Compound, Symmetry, Method, Density [g/cm³], Energy above competing phases [meV/atom], Cohesive energy [eV/atom], States at Fermi level [per eV per atom]
Hf₃Ru₃GeSb₂, P-62m, r²SCAN, 12.00, 141, 5.79, 0.50